Calculated properties

GW (G0W0 from PBE) predicts that ZnSiO₃ (space group R32, #155) has a calculated energy gap of 5.51 eV.

GGA-PBEsol gives Cu₂SrGe₂ (space group I4/mmm, #139) (lattice parameters set to LaCu₂Ge₂ values) a calculated energy gap of 0.00 eV.

r²SCAN+D3(BJ)-ATM gives Al₃In₃AsSb₅ (space group Pmm2, #25) a calculated energy gap of 0.78 eV.

PBE0@PBE predicts that TaLiS₃ (space group R3c, #161) has a calculated energy gap of 2.36 eV.